Computed values

DFT-r2SCAN run on In2GaAlP4 in I-4, No. 82 finished: ρ = 4.085 g/cm3, average nearest-neighbor distance = 2.417 Å, cell length a = 5.691 Å, lattice constant c = 11.30 Å, average distance from In to its 4 nearest neighbors = 2.551 Å, average distance from Ga to its 4 nearest neighbors = 2.372 Å
DFT-r2SCAN run on YRu2AlSi in I4mm, No. 107 finished: ρ = 6.645 g/cm3, average nearest-neighbor distance = 2.522 Å, cell length a = 4.306 Å, lattice constant c = 9.329 Å, Al-site bond length averaged over the 5 nearest neighbours = 2.471 Å
DFT-r2SCAN run on AgTlTe in Cmcm finished: ρ = 8.455 g/cm3, average nearest-neighbor distance = 3.092 Å, cell length a = 4.632 Å, unit-cell edge length b = 15.70 Å, lattice constant c = 4.750 Å, minimum pair distance r_min around Ag sites = 2.922 Å
DFT-PBEsol run on K2NbF4 in I4/mmm, No. 139 finished: ρ = 3.435 g/cm3, average nearest-neighbor distance = 2.258 Å, cell length a = 4.220 Å, lattice constant c = 13.41 Å, K-site bond length averaged over the 9 nearest neighbours = 2.897 Å
DFT-r2SCAN run on CaMgAsN3 in P21, No. 4 finished: ρ = 3.745 g/cm3, average nearest-neighbor distance = 1.920 Å, cell length a = 6.004 Å, unit-cell edge length b = 5.114 Å, lattice constant c = 6.028 Å, conventional unit cell angle β = 119.7 deg
DFT-r2SCAN run on Sr2LiO2Br in R-3m, No. 166 finished: ρ = 3.697 g/cm3, average nearest-neighbor distance = 2.236 Å, cell length a = 3.939 Å, lattice constant c = 29.50 Å, Li-site bond length averaged over the 2 nearest neighbours = 1.778 Å
DFT-r2SCAN run on TiSi4C5 in I-4m2, No. 119 finished: ρ = 3.361 g/cm3, average nearest-neighbor distance = 1.904 Å, cell length a = 3.121 Å, lattice constant c = 22.35 Å, Ti-site bond length averaged over the 4 nearest neighbours = 2.016 Å
DFT-r2SCAN run on La2HfZrN2O4 in C2, No. 5 finished: ρ = 7.562 g/cm3, average nearest-neighbor distance = 2.176 Å, cell length a = 10.03 Å, unit-cell edge length b = 5.878 Å, lattice constant c = 5.870 Å, conventional unit cell angle β = 125.7 deg
DFT-PBEsol run on lithium iron dioxide in P2/c, No. 13 finished: ρ = 4.508 g/cm3, average nearest-neighbor distance = 1.944 Å, cell length a = 2.946 Å, unit-cell edge length b = 6.019 Å, lattice constant c = 4.894 Å, conventional unit cell angle β = 126.4 deg [measured: LiFeO2 (cubic, Fm-3m): density = 4.368 g/cm³ (single crystal)]
DFT-HSE06 run on Cd6Te5Se in P31m, No. 157 finished: ρ = 5.625 g/cm3, average nearest-neighbor distance = 2.768 Å, cell length a = 7.945 Å, lattice constant c = 7.513 Å, average distance from Te to its 4 nearest neighbors = 2.839 Å
DFT-r2SCAN run on Sc3InAl2N6 in P-3m1, No. 164 finished: ρ = 5.083 g/cm3, average nearest-neighbor distance = 2.170 Å, cell length a = 3.113 Å, lattice constant c = 15.09 Å, In-site bond length averaged over the 6 nearest neighbours = 2.275 Å
DFT-r2SCAN run on Zn2SnGeBi4 in I-4 finished: ρ = 7.251 g/cm3, average nearest-neighbor distance = 2.748 Å, cell length a = 6.420 Å, lattice constant c = 12.87 Å, Bi-site bond length averaged over the 4 nearest neighbours = 2.785 Å
DFT-r2SCAN run on Zn3Ag3Al2 in P-62m, No. 189 finished: ρ = 7.387 g/cm3, average nearest-neighbor distance = 2.724 Å, cell length a = 7.303 Å, lattice constant c = 2.792 Å, Zn-site bond length averaged over the 12 nearest neighbours = 2.808 Å
rVV10 run on CH2P4 in P1, No. 1 finished: ρ = 1.725 g/cm3, average nearest-neighbor distance = 1.568 Å, cell length a = 4.090 Å, unit-cell edge length b = 6.137 Å, lattice constant c = 6.246 Å, mean radius of the first coordination shell around the phosphorus site = 1.975 Å
DFT-r2SCAN run on Mg2ScCu3 in P4/mmm, No. 123 finished: ρ = 4.958 g/cm3, average nearest-neighbor distance = 2.733 Å, cell length a = 3.155 Å, lattice constant c = 9.563 Å, Cu-site bond length averaged over the 14 nearest neighbours = 2.924 Å
r2SCAN+D3(BJ) run on ZrTiHfS6 in Cm, No. 8 finished: ρ = 4.388 g/cm3, average nearest-neighbor distance = 2.480 Å, cell length a = 13.17 Å, unit-cell edge length b = 3.575 Å, lattice constant c = 8.494 Å, conventional unit cell angle β = 105.2 deg